DFT results

Formula; System; Method; Remark; O K-edge absorption cross section at the 1st of 3 peaks [Mb]; σ_abs at O K-edge peak 2 of 3 [Mb]; Oxygen K-edge X-ray absorption cross section at peak 3 of 3 [Mb]
amorphous phase of InGaZnO4 (3 K/ps quench); O atom (neighbours Ga at 1.85 Å (which has 5 O), Zn at 1.92 Å (4 O), In at 2.22 Å (6 O)), defect-free, melt-quenched sample 5, broadened by 1 eV, energy scale aligned to the experimental peak of ZnO; r²SCAN with half a core hole; "not checked against measurements; a learned potential made the glass"; 1.39; 1.00; 0.51